Simulation summary

compound & system & theory & result \\
\hline
the transition state of the gas-phase silylation CoCp2 + SiH4 → Co(SiH3)Cp + CpH & doublet path & ωB97X-D3(BJ) & interatomic distance R(H-C) of the incipient bond 1.52 Å; forming-bond H-C Mayer BO 0.40 \\
reactant complex of the gas-phase protolysis MoCp(CO)2(NO) + HCOOH → Mo(HCOO)(CO)2(NO) + CpH & singlet state & ωB97X-D3(BJ) & distance between the H and C atoms that become bonded in the reaction 4.52 Å; hydrogen-carbon bond order from Mayer analysis for the bond that the reaction forms 0.00 \\
product complex of the gas-phase protolysis Ru(EtCp)(dmpd) + CH3OH → Ru(CH3O)(EtCp) + Hdmpd & singlet; Hdmpd: 2,4-dimethyl-1,3-pentadiene, dmpd: 2,4-dimethylpentadienyl & ωB97X-D3(BJ) & distance between the H and C atoms that become bonded in the reaction 1.10 Å; hydrogen-carbon bond order from Mayer analysis for the bond that the reaction forms 0.95 \\
transition state of the gas-phase protolysis WH2Cp2 + HI → WH2CpI + CpH & singlet pathway & ωB97X-D3(BJ) & interatomic distance R(H-C) of the incipient bond 1.14 Å; forming-bond H-C Mayer BO 0.80 \\